Calculated properties

We ran r²SCAN+rVV10 on K2Ni3Se4 (Fddd) and found that its formation energy per atom is -0.73 eV/atom. When AuPd8 (I4/mmm, no. 139) is calculated with PBE, the D_calc is 12.40 g cm⁻³, the formation energy with respect to competing phases is 2 meV per atom, the cohesive energy (E_coh) is 3.66 eV/atom and the DOS at E_F is 2.18 per eV per atom. When Ni4La4O11 (C2/c, no. 15) is calculated with r²SCAN+U, the theoretical band gap E_g is 0.00 eV. When AuOCl (R-3, no. 148) is calculated with PBE, the theoretical minimum direct band gap is 1.09 eV. We ran r²SCAN on GaGdF6 (R-3, no. 148) (remark: the magnetic order is undecided) and found that its net spin moment is 0.88 Bohr magnetons per atom. We ran r²SCAN on LaIrSi (I41md) and found that its formation energy per atom is -1.03 eV/atom. We ran HSEsol on BiOBr (Pnma, no. 62) and found that its net spin moment is 0.00 Bohr magnetons per atom. When Ta4AgLi2NaO12 (Immm, no. 71) is calculated with r²SCAN, the volume is 11.4 Å³/atom.